Simulation summary

With r2SCAN meta-GGA, we obtain for Pd2AuAl2 (space group Cmc21) an interband ε_2 at 3 eV of 11 and an interband ε_2 at 5 eV of 6.0.
Calculations on K5Pa3Te8 (space group R-3m) with r2SCAN+rVV10 yield a volume per atom of 37.3 Å^3/atom.
Calculations on ThMgAsN (space group R-3m) with r2SCAN meta-GGA yield a mean net atomic charge of Th from Bader analysis of 2.36 e, a mean net atomic charge of Mg from Bader analysis of 1.60 e, a mean net atomic charge of As from Bader analysis of -2.19 e and a mean net atomic charge of N from Bader analysis of -1.76 e.
Calculations on NaBi (space group P4/mmm) with r2SCAN+rVV10 yield an average Bader volume per Na atom of 10.1 Å3 and an average Bader volume per Bi atom of 45.3 Å3.
With r2SCAN shifted to the HSE06 gap, we obtain for Mg2ZnSnF8 (space group Cmmm) a refractive index n (λ → ∞) of 1.60, a clamped-ion dielectric permittivity ε(∞) of 2.55, a refractive index at 589 nm of 1.62, a long-wavelength Δn of 0.028, a birefringence value (Δn) at λ = 589 nm of 0.029 and a ν_d of 29.
With r2SCAN meta-GGA, we obtain for NbMnGe (space group P-62m) an interband ε_2 at 0.5 eV of 45, an interband ε_2 at 0.75 eV of 36, an interband ε_2 at 1 eV of 36, an interband ε_2 at 1.25 eV of 33, an interband ε_2 at 1.5 eV of 29 and an interband ε_2 at 2 eV of 19.
Calculations on Sc6SiSe5 (space group C2/m) with r2SCAN meta-GGA yield an electric field gradient (EFG) V_zz at silicon nuclei of 0.11 ×10²¹ V/m² and a η_Q(Si) of 0.67.
Calculations on Nb12InAl3 (space group Pmmm) with r2SCAN meta-GGA yield a volume-normalized absorption cross section of a small nanosphere in water (400–700 nm) of 11 μm²/μm³ and a volume-normalized absorption cross section of a small nanosphere in water (700–1350 nm) of 4.5 μm²/μm³.
Calculations on titanium pyrophosphate (space group P21) with r2SCAN meta-GGA yield a calculated direct band gap of 3.42 eV.
With r2SCAN meta-GGA, we obtain for Au2AsP2 (space group C2/m) an average Bader volume per Au atom of 22.5 Å3, an average Bader volume per As atom of 20.2 Å3 and an average Bader volume per P atom of 17.6 Å3.
With r2SCAN meta-GGA, we obtain for PdPtBi2 (space group P-3m1) a maximum ρλ over the transport axes of 13.5 ×10⁻¹⁶ Ω m².
Calculations on Hf2Zn (space group I4/mcm) with r2SCAN meta-GGA yield a magnitude of e²qQ/h at the Zn site of 16.5 MHz and a max. NQR freq. (Zn) of 4.95 MHz.
Calculations on CaPtInSn (space group Amm2) with r2SCAN meta-GGA yield an interband ε_2 at 0.5 eV of 39, an interband ε_2 at 0.75 eV of 31, an interband ε_2 at 1 eV of 29, an interband ε_2 at 1.25 eV of 24, an interband ε_2 at 1.5 eV of 22 and an interband ε_2 at 2 eV of 18.
Calculations on Tl2(IO3)3 (space group P-1) with r2SCAN meta-GGA yield a bulk modulus K of 30 GPa.
Calculations on MgCdSeS (space group P3m1) with r2SCAN+rVV10 yield a ratio of bulk modulus to shear modulus of 3.50, a compressional wave velocity of 4.40 km/s, a shear-wave speed c_s of 2.00 km/s, an average sound velocity of 2.26 km/s, a T_D of 228 K and a minimum phonon thermal conductivity of 0.54 W/m-K.
Calculations on CuZnCoF6 (space group C2/c) with r2SCAN+U yield an electric field gradient (EFG) V_zz at copper nuclei of -24.4 ×10²¹ V/m², a η_Q(Cu) of 0.23, a magnitude of e²qQ/h at the Cu site of 130 MHz, a max. NQR freq. (Cu) of 65.4 MHz, an electric field gradient (EFG) V_zz at zinc nuclei of -5.98 ×10²¹ V/m² and a η_Q(Zn) of 0.33.
With r2SCAN meta-GGA, we obtain for Sr2Ga3Al4Si (space group P-4m2) a reflectivity for light of wavelength 450 nm of 62 %, a reflectivity for light of wavelength 550 nm of 59 %, a reflectivity for light of wavelength 633 nm of 56 % and a reflectivity for light of wavelength 650 nm of 55 %.
With r2SCAN meta-GGA, we obtain for PdAgAuSn2 (space group P4/nmm) a formation energy of -0.15 eV/atom.
With HSE06 hybrid DFT, we obtain for LiTlCoF6 (space group P42nm) a calculated direct band gap of 2.64 eV and a calculated band gap including spin-orbit coupling of 2.65 eV.
Calculations on α-terbium(III) sulfide with r2SCAN meta-GGA yield a ratio of bulk modulus to shear modulus of 1.87, a compressional wave velocity of 4.82 km/s, a shear-wave speed c_s of 2.69 km/s, an average sound velocity of 2.99 km/s, a T_D of 319 K and a minimum phonon thermal conductivity of 0.73 W/m-K.
With r2SCAN meta-GGA, we obtain for conichalcite calcium copper arsenate hydroxide a dE_g/dP of -28.0 meV/GPa, a calculated V(dE_g/dV) of 2.56 eV, a calculated change in the smallest direct energy gap per unit volumetric strain of 2.55 eV, a relative change in magnetic moment per unit volumetric strain, (dM/M)/(dV/V) of 0.06 and a hydrostatic bulk modulus of 91.1 GPa.
Calculations on Ag3UCl8 (space group C222) with r2SCAN+U yield a mean net atomic charge of Ag from Bader analysis of 0.60 e, a mean net atomic charge of U from Bader analysis of 2.52 e and a mean net atomic charge of Cl from Bader analysis of -0.54 e.
Calculations on Sc6CoGa2 (space group P-62m) with r2SCAN meta-GGA yield a gallium 4p occupation number per atom of 2.8 and a centroid of the occupied Ga 4p PDOS (E_F = 0) of -1.78 eV.
With r2SCAN meta-GGA, we obtain for Ce2Co12P7 (space group P-6) a DOS at E_F of 0.43 per eV per atom.
With r2SCAN+U, we obtain for Cs3Na2PuCl9 (space group P-3m1) an on-site magnetic moment m_Pu of 3.86 μB.
With r2SCAN meta-GGA, we obtain for Mn5Pd6Zn (space group Immm) a formation energy of -0.55 eV/atom.
Calculations on Fe2Ni9Ir (space group P4/mmm) with r2SCAN meta-GGA yield a formation energy of -0.07 eV/atom.
With r2SCAN+rVV10, we obtain for BaSrS2 (space group P4/mmm) an average Bader volume per Ba atom of 26.2 Å3, an average Bader volume per Sr atom of 20.3 Å3 and an average Bader volume per S atom of 37.0 Å3.
With r2SCAN meta-GGA, we obtain for Mg2Zn11 (space group Pm-3) a DOS at E_F of 0.20 per eV per atom.
With r2SCAN meta-GGA, we obtain for CaMg2Rh (space group Pnma) (remark: metallic, and in good metals electrons carry most of the heat) a κ_el at 300 K from the Wiedemann–Franz relation of 37 W/m-K, a ratio of bulk modulus to shear modulus of 2.27, a compressional wave velocity of 4.97 km/s, a shear-wave speed c_s of 2.62 km/s, an average sound velocity of 2.92 km/s, a T_D of 312 K and a minimum phonon thermal conductivity of 0.73 W/m-K.
With r2SCAN meta-GGA, we obtain for CsBaVO4 (space group Pnma) an electron DOS mass m_de of 11 m0, a conduction band effective density of states N_c at 300 K of 9.7e+20 cm^-3, a ΔE to next CB of 0.00 eV, an effective mass of a hole (m*_h) of 5.8 m0, a valence-band density-of-states effective mass of 8.6 m0 and a valence-band effective DOS at 300 K of 6.3e+20 cm^-3.
Calculations on Cu2GeTe3 (space group P1) with r2SCAN+rVV10 yield a copper 3d occupation number per atom of 9.8, a centroid of the occupied Cu 3d PDOS (E_F = 0) of -2.76 eV, a germanium 4s occupation number per atom of 1.5, a centroid of the occupied Ge 4s PDOS (E_F = 0) of -9.64 eV, a germanium 4p occupation number per atom of 2.4 and a tellurium 5s occupation number per atom of 1.8.